First-principles data

1. MgZn3Si4As8 [P1]: vdW-DF3-opt2 (remark: doubtful: it includes the strain energy of another functional's geometry) ΔEf -0.18 eV atom⁻¹
2. Ge3C [P-4m2]: r²SCAN ΔEf 0.52 eV atom⁻¹
3. TiCu3Al2 [P4/mmm]: HSE06 ΔEf -0.23 eV atom⁻¹
4. TiNbMoGe [P4mm]: PBEsol ΔEf -0.37 eV atom⁻¹
5. monoclinic arsenic(III) telluride: r²SCAN+D3(BJ) ΔEf 0.00 eV atom⁻¹; vs measured: formation enthalpy -37.656 kJ/mol (298.15 K)
6. NbW3Mo2C3 [P3m1]: PET-MAD-S 1.6 (machine-learned potential) ΔEf -0.14 eV atom⁻¹
7. V2Ru3Cu [P4/mmm]: r²SCAN ΔEf -0.23 eV atom⁻¹
8. PbSbO2I [I4mm]: HSE06 ΔEf -1.07 eV atom⁻¹
9. Mg2Pd [I4/mmm]: r²SCAN ΔEf -0.52 eV atom⁻¹
10. PtCu [P4/nmm]: r²SCAN ΔEf -0.10 eV atom⁻¹
11. CoSbS4 [C2/m]: LDA (remark: doubtful: it includes the strain energy of another functional's geometry) ΔEf -0.41 eV atom⁻¹
12. AsGaO2S [P4mm]: vdW-DF2 ΔEf -1.08 eV atom⁻¹
13. Hf2SnSe5Te [Cm]: r²SCAN+D3(BJ) ΔEf -1.08 eV atom⁻¹
14. Sn7GeAs8Se8 [P2]: r²SCAN+D3(BJ) ΔEf -0.23 eV atom⁻¹
15. SrCaHgF6 [Imm2]: HSE06 (remark: doubtful: it includes the strain energy of another functional's geometry) ΔEf -3.21 eV atom⁻¹
16. InGaAlAs3 [C2221]: LDA (remark: doubtful: it includes the strain energy of another functional's geometry) ΔEf -0.33 eV atom⁻¹
17. TaRh2Cu [Pmmm]: OFR2 ΔEf -0.41 eV atom⁻¹
18. TaNbAu10 [C2/m]: PBEsol ΔEf 0.03 eV atom⁻¹
19. Cd5SSeTe3 [R3m]: SCAN+rVV10 ΔEf -0.52 eV atom⁻¹
20. Cd4SSeTe2 [R3m]: rev-vdW-DF2 ΔEf -0.48 eV atom⁻¹
21. ScCdGa [P-6m2]: vdW-DF2 ΔEf -0.22 eV atom⁻¹
22. HgZn4Se3Te2 [Imm2]: vdW-DF-cx (remark: doubtful: it includes the strain energy of another functional's geometry) ΔEf -0.43 eV atom⁻¹
23. Ag2AuTlTiO4 [P-42m]: mBEEF ΔEf -1.02 eV atom⁻¹
24. RbPI6 [C2/m]: HSE06 (remark: doubtful: it includes the strain energy of another functional's geometry) ΔEf -0.36 eV atom⁻¹
25. Y2AgO2 [I4/mmm]: r²SCAN+D3(BJ) ΔEf -2.68 eV atom⁻¹
26. Lu5C [R-3m]: PET-OMAD-S (machine-learned potential) ΔEf -0.14 eV atom⁻¹
27. Cu6MgAl [Fm-3m]: PBEsol ΔEf -0.12 eV atom⁻¹
28. Ba2OsH6 [Fm-3m]: PET-OMat-S+D3(BJ) (machine-learned potential) ΔEf -0.57 eV atom⁻¹
29. Lu2ZnSb [Amm2]: r²SCAN ΔEf -0.72 eV atom⁻¹
30. CsNa2As [Fm-3m]: SOGGA ΔEf -0.25 eV atom⁻¹
31. TeSe [C2]: PET-OMAD-S (machine-learned potential) ΔEf -0.02 eV atom⁻¹
32. BaCuSi [P63/mmc]: BLYP ΔEf -0.36 eV atom⁻¹